Task: estimate the DFT-PBEsol result for a Bi-on-Nb substitution (Bi_Nb) in a sheet of NbSSe (Bi doping level: 25%).
Answer: average DOS within approximately ±0.4 eV of the Fermi level 0.422 states/eV per atom

Q: What does DFT-PBE give for a B-on-C substitution (B_C) (site 3 of 3) in rhombohedral Ta4ZrC5 [R-3m, rhombohedral] (B doping level: 20%)?
A: The average DOS within approximately ±0.4 eV of the Fermi level is 0.299 states/eV per atom.

Task: estimate the DFT-PBE result for a neutral Cu-on-Ni antisite (Cu_Ni) in orthorhombic Cu3Ni [Cmmm, orthorhombic] (supercell size: 32 atoms).
Answer: average DOS within approximately ±0.4 eV of the Fermi level 0.506 states/eV per atom

Task: estimate the DFT-PBEsol result for Pt2Pd2Te7S [Cm] (close pair).
Answer: average DOS within approximately ±0.4 eV of the Fermi level 0.438 states/eV per atom and energy change ΔE on forming the pair from isolated defects -0.091 eV

Q: What does DFT-PBE give for Be substituting for Ga (next to 1 As and 3 Sb) in Ga3PAsSb [P3m1] (1 in 12)?
A: The average DOS within approximately ±0.4 eV of the Fermi level is 0.088 states/eV per atom.

Q: What does DFT-PBE give for WGeSi [I4mm]?
A: The average DOS within approximately ±0.4 eV of the Fermi level is 0.216 states/eV per atom.

Q: What does MS2 give for a Si-on-P substitution (Si_P) in rhombohedral In2PSb [R3m, rhombohedral] (Si doping level: 25%)?
A: The average DOS within approximately ±0.4 eV of the Fermi level is 0.185 states/eV per atom.

Q: What does DFT-PBE give for monoclinic Hf2ZrCN2 [C2, monoclinic]?
A: The average DOS within approximately ±0.4 eV of the Fermi level is 0.259 states/eV per atom and the excess enthalpy over a mechanical mixture of Immm ZrHf2N3 and Immm ZrHf2C3 is -54.63 meV atom⁻¹.